Simulation summary

Q: What does r2SCAN+rVV10 give for Cs2Tl2CaCl6 (C2/m)?
A: The electron effective mass along [101] is 0.73 m_e, the me*[010] is 0.86 m_e and the me* at 11° from [10−1] is 2.0 m_e.

Task: estimate the r²SCAN result for Ca₂IrSi (Amm2, #38).
Answer: Drude plasma frequency 3.75 eV, Fermi velocity vF (rms) 5.43 ×10⁵ m/s, ρ·λ 20.6 ×10⁻¹⁶ Ω m², minimum plasma frequency 1.76 eV, largest principal plasma frequency 5.82 eV and ρλ along the most favorable axis 9.17 ×10⁻¹⁶ Ω m²

Task: estimate the r²SCAN result for RbRa₄O₅ (C2/m, #12).
Answer: volume magnetization μ0M 0.050 T and degree of spin polarisation at the Fermi energy -100 %

Q: What does r²SCAN give for Hf(O2)(SO4) (Pnma)?
A: The electron effective mass m* is 1.50 m_e.